Crystal  Symmetry  System  Method  Remark  Result
ZrMnPt$_{2}$(1 0 0)  I4/mmm, #139  t$_{film}$ = 8.0 Å  PBEsol+DMFT  -  maximum long-time d-shell magnetic moment in the paramagnetic phase 4.125 Bohr magnetons; maximum equal-time d-shell moment 4.184 Bohr magnetons
Zr$_{2}$TaFe(1 1 0)  P4mm, #99  t$_{film}$ = 8.8 Å  HSE06  -  magnetic moment per atom 0.21 μ_B/atom
Ca2GaAl  Cmcm  neutral Al vacancy, 32-atom cell  r2SCAN+D4  -  electronic DOS in a window of about ±0.4 eV centered on the Fermi energy 0.555 states/eV per atom
HfPdCu  P4/nmm  -  HSE06  -  electronic DOS in a window of about ±0.4 eV centered on the Fermi energy 0.263 states/eV per atom
CdHgS2  Pna21  (100) surface, 10.8 Å film  r²SCAN  -  electron affinity χ 4.67 eV
Nb4VMn5  P4/mmm  (110) surface, 4.2 Å film  PET-OMat-S (machine-learned potential)  -  E$_{surf}$ 2.23 J/m²
WNi$_{2}$Cu(1 1 0)  P4/mmm, #123  t$_{film}$ = 7.5 Å  MS0  -  electronic DOS in a window of about ±0.2 eV centered on the Fermi energy 0.664 states/eV per atom
Zr$_{2}$AgS$_{4}$  I4$_{1}$/amd, #141  neutral Zr vacancy, cell size N$_{atoms}$ = 28  revTPSS  -  electronic DOS in a window of about ±0.4 eV centered on the Fermi energy 0.054 states/eV per atom
Ba2CN2Br2  C2/m  neutral Br interstitial, 28-atom cell, from the pure elements  LDA  doubtful: it includes the strain energy of another functional's geometry  energy of formation 0.07 eV
LiTaO$_{2}$(11$\bar{2}$0)  P6$_{3}$/mmc, #194  t$_{film}$ = 7.2 Å  r²SCAN  -  mean nearest-neighbour (NN) spacing 1.979 Å; separation of the film's two opposite outermost atomic planes 5.716 Å; minimum interatomic distance 1.928 Å
La$_{2}$Cu$_{2}$GeSn(11$\bar{2}$0)  P$\bar{6}$m2, #187  t$_{film}$ = 4.4 Å  LDA  -  ionisation energy 3.87 eV
Ga$_{3}$Al$_{3}$PAs$_{5}$  Pm, #6  -  HSEsol  -  calculated widest DOS gap near the Fermi level E$_{F}$ 1.930 eV; calculated energy separation between the highest filled and lowest empty states 1.930 eV
GaB$_{4}$P$_{4}$Sb  I$\bar{4}$, #82  -  optPBE-vdW  doubtful: it includes the strain energy of another functional's geometry  formation energy -0.17 eV atom⁻¹
Pt4Ag5  I4/mmm  neutral Ag-on-Pt antisite, 27-atom cell  r2SCAN+SOC  -  electronic DOS in a window of about ±0.4 eV centered on the Fermi energy 0.537 states/eV per atom
Sr$_{7}$Pd$_{2}$Ag$_{2}$  Imm2, #44  neutral Ag vacancy (8-fold site), cell size N$_{atoms}$ = 33  r²SCAN  -  electronic DOS in a window of about ±0.4 eV centered on the Fermi energy 0.599 states/eV per atom
PbZrO3  Imma  neutral O interstitial, 30-atom cell  HSE06  -  largest host-atom relaxation distance 0.337 Å
Ca2MgPd2  Immm  -  SevenNet-l3i5 (machine-learned potential)  -  formation energy -0.67 eV atom⁻¹
ZnCrPO$_{5}$  P$\bar{1}$, #2  -  HSE06  -  calculated widest DOS gap near the Fermi level E$_{F}$ 4.183 eV; calculated energy separation between the highest filled and lowest empty states 4.183 eV; largest local magnetic moment (spin contribution) 2.527 Bohr magnetons
LaScNi$_{2}$Sn$_{2}$  P$\bar{3}$m1, #164  As on the Sn site, As doping level: 12.5%  GAM  -  electronic DOS in a window of about ±0.4 eV centered on the Fermi energy 0.735 states/eV per atom
ErV$_{2}$Ga$_{4}$  I4/mmm, #139  -  MACE-MPA-0 (machine-learned potential)  -  formation energy -0.41 eV atom⁻¹
InGaZnO4  R3m  Ca substituting for In, 1 in 4  PET-OMat-S (machine-learned potential)  -  substitution energy -1.48 eV
Ta3W2N5  P-6m2  neutral N vacancy (site 3 of 3), 40-atom cell  HSE06  -  electronic DOS in a window of about ±0.4 eV centered on the Fermi energy 0.314 states/eV per atom
Cr$_{2}$TaNbC$_{4}$(11$\bar{2}$0)  R$\bar{3}$m, #166  t$_{film}$ = 6.1 Å  r²SCAN  -  mean nearest-neighbour (NN) spacing 2.027 Å; separation of the film's two opposite outermost atomic planes 4.557 Å; minimum interatomic distance 2.005 Å
La2W2O9  P-1  Hf substituting for W (5-fold site), 1 in 4  r2SCAN+D3(BJ)  -  total magnetic moment per cell 2 Bohr magnetons; largest local magnetic moment (spin contribution) 0.669 Bohr magnetons
Y$_{6}$Pd$_{3}$In$_{22}$Sn$_{2}$  P1, #1  dopants close together  r²SCAN  -  shortest Sn–Sn distance 3.366 Å
D019 Ti$_{3}$Sn(10$\bar{1}$0)  -  t$_{film}$ = 15.2 Å  HSE06  -  electron work function 4.36 eV
Pd2TlSe3  P-3m1  -  r2SCAN0  -  calculated widest DOS gap near the Fermi level E$_{F}$ 1.172 eV; calculated energy separation between the highest filled and lowest empty states 1.172 eV
LaAuSTe  R$\bar{3}$m, #166  -  rVV10  -  cell volume per atom 29.4 Å³/atom
Ti$_{5}$AlSb$_{2}$(1 0 1)  I4/mcm, #140  t$_{film}$ = 6.9 Å  PBEsol  -  electronic DOS in a window of about ±0.2 eV centered on the Fermi energy 1.342 states/eV per atom
ZnGa$_{2}$SSe$_{3}$  P1, #1  neutral Se vacancy (site 2 of 3), 35-atom supercell, referenced to the pure elements  r2SCAN+rVV10  -  energy of formation 2.84 eV
Ca$_{2}$MnBiO$_{6}$  C2/m, #12  -  HSE06  not the ground state  electronic DOS in a window of about ±0.2 eV centered on the Fermi energy 0.109 states/eV per atom; spin polarization near the Fermi level 9.22 %; largest local magnetic moment (spin contribution) 2.976 Bohr magnetons
BiInSe$_{3}$(0 1 0)  Pnma, #62  t$_{film}$ = 4.1 Å  HSE06  -  mean nearest-neighbour (NN) spacing 2.614 Å; separation of the film's two opposite outermost atomic planes 3.883 Å; minimum interatomic distance 2.579 Å